TiLi₂O₃ [C2/c], (0 1 0) surface, 12.8 Å film by revPBE => computed minimum vertical band gap 1.938 eV